rev-vdW-DF2//r²SCAN+rVV10 predicts that the reaction O-H* + O-Si(nPr)Cl2* → (O)2Si(nPr)Cl* + HCl (later ligand exchange; following O-H* + Si(nPr)Cl3 → O-Si(nPr)Cl2* + HCl; the grafted Si is bonded to one O of the surface) on amorphous SiO₂ with 4.1 OH/nm² (1.45 nm² supercell) (remark: not checked against measurements; one patch of a glass that a learned potential made) has a ΔE_rxn (separated products) of 0.56 eV, a surface reaction energy excluding product desorption of 0.28 eV and a desorption energy E_des (gaseous product) of 0.28 eV.

r²SCAN+rVV10//rev-vdW-DF2 predicts that the Rh(C₂H₄)(CO)₂* fragmentation step giving Rh(CO)₂* + C₂H₄* on an Rh(111) slab (remark: this method puts whole depositions too far uphill; the slab's lower magnetic state isn't used) has a reaction energy E_rxn, non-interacting separate adsorbates of 0.13 eV.

r²SCAN+rVV10//rev-vdW-DF2 predicts that the reaction SiI4* → SiI3* + I* on Si-terminated C54-TiSi2(111) (remark: not checked against measurements) has a reaction energy E_rxn, non-interacting separate adsorbates of -1.25 eV.

optB88-vdW//r²SCAN+rVV10 gives the reaction Mo(PhEt)2 → Mo(PhEt)* + PhEt (with further changes of bonds; Mo(PhEt)2 = bis(ethylbenzene)molybdenum) on H/Si(100)-(2×1) at one H per dimer atom (surface cell area 1.18 nm²) (remark: not checked against measurements; a structure isn't fully relaxed; other bonds change too) a ΔE_rxn (separated reactants → separated products) of -0.53 eV.

r²SCAN+rVV10//rev-vdW-DF2 gives H₂_ads + I_ads -> HI_ads + H_ads on TaSi₂(101̄2) (Si-terminated) (remark: not checked against measurements; the surface itself rearranges) a reaction energy E_rxn, non-interacting separate adsorbates of 0.98 eV.

rev-vdW-DF2 predicts that cleavage of hydrogen from surface-bound CH₃C, with CH₂C and H both staying adsorbed, on CoSi₂(111) terminated by silicon (remark: not checked against measurements) has a reaction energy E_rxn, non-interacting separate adsorbates of 0.05 eV.

rev-vdW-DF2 predicts that the reaction CH2CHCHCH* + O* → CHCHCHCH* + OH* on Ru(0001) (remark: not checked against measurements) has a reaction energy E_rxn, non-interacting separate adsorbates of 0.28 eV.

optB88-vdW//rev-vdW-DF2 gives the reaction Mo((CH3)3CN)(N(CH3)2)* → Mo((CH3)3CN)* + N(CH3)2* on Si-terminated hexagonal MoSi2(10-11) (remark: this method puts whole depositions too far uphill) a reaction energy E_rxn, non-interacting separate adsorbates of -0.42 eV.

r²SCAN+rVV10 gives the reaction O-[C5H13O2Si]* + MoO2Cl2 → O-MoOCl2(O[C5H13O2Si])* at a full inhibitor layer of trimethoxy(propyl)silane (bound by Si(nPr)(OMe)3 + H* → SiC5H13O2* + CH4O; 2.3 per nm²) on hydroxylated m-ZrO₂(1̄11) with 4.5 bridging OH/nm² (surface cell area 1.33 nm²) (remark: not checked against measurements; other bonds change too) a reaction energy from the separated reactants to the adsorbed products of -0.45 eV.

r²SCAN+rVV10 predicts that the reaction HfCp(NMe2)3 → C11H22HfN3* + H* (by C-H scission; HfCp(NMe2)3 = (cyclopentadienyl)tris(dimethylamido)hafnium) at a full inhibitor layer of butyl(dimethylamino)dimethylsilane (bound by SiMe2(nBu)(NMe2) → SiC8H20N* + ½ H2; 2.0 per nm²) on pristine W(110) (surface cell area 1.48 nm²) (remark: not checked against measurements; a product has no bond to the surface, and might desorb) has a reaction energy from the separated reactants to the adsorbed products of -0.09 eV.

optB88-vdW//rev-vdW-DF2 predicts that the reaction Ni(iPr-dad)* → Ni* + iPr-dad* on Si-terminated NiSi2(111) (iPr-dad: 1,4-diisopropyl-1,4-diazabutadiene) (remark: this method puts whole depositions too far uphill) has a reaction energy E_rxn, non-interacting separate adsorbates of -0.37 eV.

r²SCAN+rVV10//rev-vdW-DF2 predicts that CH₄* → CH₃* + H* on Si-terminated HfSi(210) (b < c < a) (remark: not checked against measurements) has a reaction energy E_rxn, non-interacting separate adsorbates of 0.59 eV.

RPBE//rev-vdW-DF2 predicts that H loss from adsorbed MoO₂(NH) to give MoO₂N* and H* on β-Mo₂N(001) with Mo/N termination (remark: this method puts whole depositions too far uphill) has a reaction energy E_rxn, non-interacting separate adsorbates of 0.15 eV.

r²SCAN+rVV10//rev-vdW-DF2 predicts that CH₃C(N)NCH(CH₂)CH₂(a) → CH₃C(N)NCH(CH)CH₂(a) + H(a) on CoAl(110)-Al/Co (remark: not checked against measurements; the slab's lower magnetic state isn't used) has a reaction energy E_rxn, non-interacting separate adsorbates of -0.15 eV.

optB88-vdW//rev-vdW-DF2 predicts that the reaction Si(CH3)2(CHCH2)* → Si(CH3)(CHCH2)* + CH3* on Cu(111) (remark: not checked against measurements) has a reaction energy E_rxn, non-interacting separate adsorbates of 1.06 eV.

RPBE//rev-vdW-DF2 predicts that the dissociation of adsorbed Al(N(CH₃)₂)Br into adsorbed Al(N(CH₃)₂) and adsorbed Br on the Al-terminated Al₃Ti(110) surface (remark: this method puts whole depositions too far uphill) has a reaction energy E_rxn, non-interacting separate adsorbates of 0.83 eV.

RPBE//rev-vdW-DF2 predicts that the H-transfer step from adsorbed CH₂OH to the Ni(111) surface, CH₂OH* → CHOH* + H* (remark: not checked against measurements) has a reaction energy E_rxn, non-interacting separate adsorbates of -0.29 eV.

r²SCAN+rVV10//rev-vdW-DF2 predicts that the reaction Co(CH2CHCH2)* + H* → Co* + CH3CHCH2* on Co(0001) (remark: this method puts whole depositions too far uphill) has a reaction energy E_rxn, non-interacting separate adsorbates of 0.15 eV.

optB88-vdW//rev-vdW-DF2 predicts that CH* ⟶ C* + H* on NbSi₂(101̄2) with Si termination (remark: not checked against measurements) has a reaction energy E_rxn, non-interacting separate adsorbates of 0.60 eV.

rev-vdW-DF2 predicts that Ta(HI)(NH)* → Ta(NH)* + HI* on TaN(101̄1) (ε phase, N-term.) (remark: this method puts whole depositions too far uphill) has a reaction energy E_rxn, non-interacting separate adsorbates of -0.24 eV.

RPBE//rev-vdW-DF2 gives the surface reaction Al(CH₃CH(CH₂)CH₃)3I(ads) + TaI₄(ads) → Al(CH₃CH(CH₂)CH₃)2I(ads) + Ta(CH₃CH(CH₂)CH₃)I4(ads) on Al₃Ta(110) with Al termination (remark: this method puts whole depositions too far uphill) a reaction energy E_rxn, non-interacting separate adsorbates of 1.20 eV.

rev-vdW-DF2 predicts that the dissociation step *CCHCHCHC → *CHCHCHC + *C on the Si-terminated (110) facet of Mo₃Si (remark: not checked against measurements) has a reaction energy E_rxn, non-interacting separate adsorbates of 0.72 eV.

rev-vdW-DF2//r²SCAN+rVV10 gives the etch step (*N)3Si(NH2) + H2O(g) → (*N)3Si(OH) + NH3(g) (H2O replacing NH2) on a-Si₃N₄ with 4.3 NH₂/nm² and 4.3 NH/nm² (initial d(Si-N) = 1.72, 1.75, 1.77, 1.77 Å at the reacting Si, 1.72 Å bond broken, cell area 1.16 nm²) (remark: not checked against measurements; its edge-sharing tetrahedra may be unusually reactive; one patch of a glass that a learned potential made; one site of one small amorphous model; the surface is metastable, as it has a lower form) a ΔE (separated reactants → separated products) of -0.52 eV, a ΔE (separated reactants → adsorbed products) of -0.74 eV and a desorption energy E_des of the volatile product of 0.22 eV.

optB88-vdW//rev-vdW-DF2 predicts that the reaction Ni(dmap)* → Ni(CH3N(CH3)CH2C(CH3)O)* + H* on Ni/Si-terminated NiSi(111) (dmap: 1-dimethylamino-2-propoxide) (remark: this method puts whole depositions too far uphill) has a reaction energy E_rxn, non-interacting separate adsorbates of 0.35 eV.